DFT results

Sc2TaMn3 intermetallic in P4/mmm | MACE-MPA-0 (machine-learned potential) | formation energy from the elements -0.05 eV per atom
calcium magnesium oxide CaMgO2 in Pmmn | optB88-vdW | formation energy from the elements -3.20 eV per atom
Ir6Zn3Al2Ga intermetallic in Cmmm | PET-OMat-S (machine-learned potential) | formation energy from the elements -0.50 eV per atom
BiInTe3 in R3m | r2SCAN | formation energy from the elements -0.02 eV per atom
CdHgGe2P3As in P1 | WC (remark: doubtful: it includes the strain energy of another functional's geometry) | formation energy from the elements -0.03 eV per atom
Co4PdAl5 intermetallic in P4/mmm | PET-OMat-S (machine-learned potential) | formation energy from the elements -0.65 eV per atom
CO2 in Cc | HSE06 (remark: doubtful: it includes the strain energy of another functional's geometry) | formation energy from the elements -0.88 eV per atom
TaWNb2Si4Sb4 in I4mm | vdW-DF2 | formation energy from the elements 0.10 eV per atom
Mn3Co13 intermetallic in Cmm2 | MACE-MPA-0 (machine-learned potential) | formation energy from the elements 0.03 eV per atom
MnFe3In4 in P4/mmm | optPBE-vdW | formation energy from the elements 0.33 eV per atom
titanium niobium aluminum carbide TiNbAlC in P-3m1 | LDA | formation energy from the elements -0.69 eV per atom
TaCo5Al4 in P4/mmm | RPA@r²SCAN | formation energy from the elements -0.43 eV per atom
Mg4La2PtAg intermetallic in Amm2 | PBEsol | formation energy from the elements -0.45 eV per atom
LaCoPb2 in Cmcm | r2SCAN | formation energy from the elements -0.25 eV per atom
Zr4Ti2NbBi intermetallic in Amm2 | HSE06 | formation energy from the elements -0.05 eV per atom
Rh3Ni3Ru2Al8 intermetallic in P4/mmm, P4/mmm site ordering, fraction of unlike pairs = 50% | LDA (remark: doubtful: it includes the strain energy of another functional's geometry) | formation energy from the elements -0.85 eV per atom
In8PAs4Sb3 in R3m | PBEsol | formation energy from the elements -0.12 eV per atom
calcium vanadium selenide CaV2Se4 in Pnma | PBEsol | formation energy from the elements -1.02 eV per atom
VNi in P4/nmm | LDA | formation energy from the elements -0.18 eV per atom
hafnium zirconium oxide HfZrO4 in P4/nmm | PBEsol | formation energy from the elements -3.57 eV per atom
Ag2Cu2CrTe4 in C2/m | r2SCAN | formation energy from the elements -0.11 eV per atom
K2SrPbI6 in Fm-3m | MS-B86bl (remark: doubtful: it includes the strain energy of another functional's geometry) | formation energy from the elements -1.27 eV per atom
Ti6MoWFe4 in I4/mmm | PBEsol | formation energy from the elements -0.28 eV per atom
lutetium bismuth oxide LuBiO4 in P2_1/c | MACE-MPA-0 (machine-learned potential) | formation energy from the elements -2.21 eV per atom